DFT results

CdNa$_2$Br$_2$Cl$_2$ [Cmmm, orthorhombic] by WC (remark: doubtful: it includes the strain energy of another functional's geometry) → mixing energy relative to Na$_2$CdBr$_4$ and Na$_2$CdCl$_4$ in the Cmmm structure -7.323 meV/atom